Computed values

Within optB88-vdW, WCo8 (I4/mmm) is found to have an average DOS within approximately ±0.2 eV of the Fermi level of 1.298 states/eV per atom, a spin polarization ratio near the Fermi energy of -49.98 % and a largest single-site spin moment (m_max) of 1.197 Bohr magnetons.

Sc3CuAl3Ge2 (P-62m) was studied in hybrid DFT (HSE06) (remark: doubtful: it includes the strain energy of another functional's geometry), where its formation energy from the elements equals -0.7 eV per atom.

GeHf2Te3 (P-3m1) was studied in optB88-vdW, where its average DOS within approximately ±0.2 eV of the Fermi level equals 0.691 states/eV per atom.

Within DFT (r2SCAN), Ba2BiNbO6 (R-3) (biaxial ε_∥ = -1%, (0001) plane) is found to have a lattice constant a of 6.034 Å, a unit-cell parameter c of 14.87 Å, a density of 7.146 g/cm³, an average nearest-neighbor distance of 2.169 Å, a shortest bond length from O to its first coordination sphere of 1.993 Å and a longest O bond length in the first coordination shell of 1.993 Å.